Computed values

Calculations on SnAs (Fm-3m, no. 225) (using the SnSb cell parameters) with optB86b-vdW yield a B0 of 23 GPa. Calculations on Ba2CrVS6 (P-3m1, no. 164) with PET-OMat-S (machine-learned potential) yield a B0 of 48 GPa. Calculations on CoPt2NiSi4 (Pm, no. 6) with MACE-MPA-0 (machine-learned potential) yield a B0 of 182 GPa. With PET-OMat-S (machine-learned potential), we obtain for NbTaSi2 (P4/mmm, no. 123) (using the HfTaSi2 cell parameters) a B0 of 132 GPa.